DFT results

Crystal & Space group & Theory & Energy separation between the spin-up and spin-down valence band maxima [eV] & Opposite-spin conduction band edge above the CBM [eV] \\
\hline
NaSr2AmTi4O12 & P-42m & DFT-r2SCAN & 1.07 & 0.89 \\
triclinic Br$_{5}$PuSn & No. 2 & r2SCAN+rVV10 & 0.48 & 1.66 \\
Li$_{3}$NpCl$_{8}$ & R$\bar{3}$m, No. 166 & r2SCAN+rVV10 & 0.04 & 0.80 \\
monoclinic Ce$_{2}$Na$_{2}$S$_{6}$U & No. 12 & r2SCAN+rVV10 & 2.06 & 0.80 \\